Se replacing Te (SeTe) (site 3 of 6) in orthorhombic Zn3Cd2MgTe6 (Pmm2, No. 25) (site fraction 1/12) was studied in MGGAC, where its theoretical largest spacing between adjacent energy levels near the Fermi level equals 2.453 eV and its theoretical energy gap between occupied and unoccupied states equals 2.453 eV.
orthorhombic cadmium stannate (Pbam, No. 55) was studied in HSE06, where its theoretical largest spacing between adjacent energy levels near the Fermi level equals 2.052 eV and its theoretical energy gap between occupied and unoccupied states equals 2.052 eV.
Within GW (G₀W₀@r²SCAN), P substituting for O (3-fold site) in YSeO3F (P21/c) (1 in 12) is found to have a theoretical largest spacing between adjacent energy levels near the Fermi level of 3.033 eV and a theoretical energy gap between occupied and unoccupied states of 3.033 eV.
O replacing S (OS) in monoclinic InSbS (C2/m, No. 12) (site fraction 1/12) was studied in rVV10, where its theoretical largest spacing between adjacent energy levels near the Fermi level equals 0.565 eV and its theoretical energy gap between occupied and unoccupied states equals 0.565 eV.
P replacing N (PN) (site 1 of 4) in orthorhombic AlSc7N8 (Pmmm, No. 47) (site fraction 1/16) was studied in r²SCAN+D3(BJ)-ATM, where its theoretical largest spacing between adjacent energy levels near the Fermi level equals 0.219 eV and its theoretical energy gap between occupied and unoccupied states equals 0.219 eV.
Within HSE06, a neutral Ga vacancy (VGa) (site 3 of 4) in monoclinic Ga4HgAs4S (Cm, No. 8) (30-atom supercell) is found to have a theoretical largest spacing between adjacent energy levels near the Fermi level of 0.406 eV and a theoretical energy gap between occupied and unoccupied states of 0.000 eV.
Within HSE06, Sr3GeN3 (R-3) (remark: doubtful) is found to have a theoretical largest spacing between adjacent energy levels near the Fermi level of 0.871 eV.
Within HISS, a neutral Se vacancy (site 1 of 3) in HfSn2Se6 (P-3m1) (36-atom cell) (remark: doubtful: the moment doesn't fit the electron count, so bands are partly filled on this k-mesh) is found to have a theoretical largest spacing between adjacent energy levels near the Fermi level of 0.464 eV, a theoretical energy gap between occupied and unoccupied states of 0.000 eV, a total spin magnetic moment of the cell of 1.5 Bohr magnetons and a highest spin moment of any atom of 0.160 Bohr magnetons.
Ru replacing Pt (RuPt) (site 3 of 3) in tetragonal platinum(II) sulfide (P4_2/m, No. 84) (with 6.25% ruthenium) was studied in HSE06, where its theoretical largest spacing between adjacent energy levels near the Fermi level equals 1.074 eV and its theoretical energy gap between occupied and unoccupied states equals 1.074 eV. Experiment gives undoped PtS (P42/mmc) an optical gap of 0.8 eV (298 K).
Within HSE06, monoclinic WO3 (P21/c) is found to have a theoretical largest spacing between adjacent energy levels near the Fermi level of 2.670 eV and a theoretical energy gap between occupied and unoccupied states of 2.670 eV. In the lab, WO3 (P21/c) shows a band gap of 2.76 eV.
As substituting for Te (site 2 of 3) in Zn3SeTe2 (Pmm2) (1 in 8) was studied in r2SCAN, where its theoretical largest spacing between adjacent energy levels near the Fermi level equals 1.220 eV and its theoretical energy gap between occupied and unoccupied states equals 0.000 eV.
Within PBE0, orthorhombic vanadium(V) oxide (Pmmn, No. 59) is found to have a theoretical largest spacing between adjacent energy levels near the Fermi level of 4.164 eV and a theoretical energy gap between occupied and unoccupied states of 4.164 eV. Measurements on V2O5 (Pmmn) find a band gap of 2.34 eV.
Within AM05, the neutral In self-interstitial (In(i)) in rhombohedral In2ScNaCl6 (R3, No. 146) (30-atom supercell) (remark: doubtful: the moment doesn't fit the electron count, so bands are partly filled on this k-mesh) is found to have a theoretical largest spacing between adjacent energy levels near the Fermi level of 1.404 eV and a theoretical energy gap between occupied and unoccupied states of 0.000 eV.
Within DD-r²SCANH, triclinic NbSe2ICl (P-1, No. 2) is found to have a theoretical largest spacing between adjacent energy levels near the Fermi level of 2.110 eV and a theoretical energy gap between occupied and unoccupied states of 2.110 eV.
Within DD-RSH-CAM, P replacing Se (PSe) (next to 3 Cd and 1 Mg) in rhombohedral Cd5MgS2Se4 (R3, No. 146) (site fraction 1/8) (remark: doubtful) is found to have a theoretical largest spacing between adjacent energy levels near the Fermi level of 1.146 eV.
cubic Sn6SiO8 (F-43m, No. 216) was studied in r²SCAN+D3(BJ), where its theoretical largest spacing between adjacent energy levels near the Fermi level equals 1.770 eV and its theoretical energy gap between occupied and unoccupied states equals 1.770 eV.
Within HSE06, kieserite-type H2CoSO5 is found to have a theoretical largest spacing between adjacent energy levels near the Fermi level of 4.774 eV, a theoretical energy gap between occupied and unoccupied states of 4.774 eV and a highest spin moment of any atom of 2.756 Bohr magnetons.
Ga replacing Zn (GaZn) in rhombohedral Zn3Si3WO12 (R3, No. 146) (site fraction 1/6) was studied in OFR2, where its theoretical largest spacing between adjacent energy levels near the Fermi level equals 3.121 eV and its theoretical energy gap between occupied and unoccupied states equals 0.234 eV.
Within HSE06, P replacing S (PS) (site 3 of 3) in triclinic Au2BaSiS3Se (P1, No. 1) (with 16.7% phosphorus) is found to have a theoretical largest spacing between adjacent energy levels near the Fermi level of 1.191 eV and a theoretical energy gap between occupied and unoccupied states of 0.000 eV.
A neutral O vacancy (Vac(O)) (site 1 of 3) in orthorhombic trivanadium heptoxide (Pmmn, No. 59) (40-atom supercell) was studied in r²SCAN+D3(BJ), where its theoretical largest spacing between adjacent energy levels near the Fermi level equals 1.638 eV and its theoretical energy gap between occupied and unoccupied states equals 0.033 eV.
Rb2SiS3 (C2/m) was studied in PBEsol, where its theoretical largest spacing between adjacent energy levels near the Fermi level equals 2.735 eV and its theoretical energy gap between occupied and unoccupied states equals 2.735 eV.
thortveitite-type scandium pyrogermanate was studied in r2SCAN, where its theoretical largest spacing between adjacent energy levels near the Fermi level equals 5.071 eV and its theoretical energy gap between occupied and unoccupied states equals 5.071 eV.
In replacing Tl (InTl) in rhombohedral TlYNa2Br6 (R3, No. 146) (site fraction 1/4) was studied in PBE0, where its theoretical largest spacing between adjacent energy levels near the Fermi level equals 5.167 eV and its theoretical energy gap between occupied and unoccupied states equals 5.167 eV.
A neutral Mo-on-W antisite (MoW) (next to 6 Se) in monoclinic MoW3SSe7 (Cm, No. 8) (24-atom supercell) was studied in MS-B86bl, where its theoretical largest spacing between adjacent energy levels near the Fermi level equals 1.042 eV and its theoretical energy gap between occupied and unoccupied states equals 1.042 eV.